Calculations on a (111) slab of K2C2O4 [#55] with r²SCAN+rVV10 yield a γ_surf of 0.3 J m⁻².
With r²SCAN+rVV10, we obtain for Na5P3O10·6H2O [#2] a low-frequency dielectric constant of 5.
Calculations on a (210) slab of Pr2Ga [#62] with r²SCAN+rVV10 yield a γ_surf of 1.0 J m⁻².
With r²SCAN, with independent particles, we obtain for SnAs [#221] an imaginary refractive index k of the film at 193 nm of 2.32, a film RI at 193 nm of 0.66 and a thickness giving an optical density (OD) of 3 at a wavelength of 193 nm of 50 nm.
Calculations on antiperovskite Sm3InN with r²SCAN with the coupling to phonons yield an electronic specific heat coefficient γ calculated with r2SCAN of 5.27 mJ/(mol K²).
Calculations on SbS2 [#12] with r²SCAN+rVV10 yield an average volume per atom of 24 Å3/atom.
With TASK, we obtain for AgAsO2 [#61] a computed E_gap of 2.8 eV.
With r2SCAN, we obtain for Mn8Ge [Fmmm] a computed E_gap of 0.0 eV.